{"formula": "Ni5Ga3Sn2", "sg": "Cmcm", "xc": "DFT (r2SCAN)", "nearest-neighbour bond length d(Ni–Ga) [Å]": 2.38, "nearest-neighbour bond length d(Ni–Sn) [Å]": 2.57}